Computed values

When Fe2W2MoO12 (space group P-1) is calculated with r2SCAN+U, the Li intercalation capacity is 35 mAh/g.
When ferric vanadate-I is calculated with r2SCAN+U, the Li intercalation capacity is 52 mAh/g.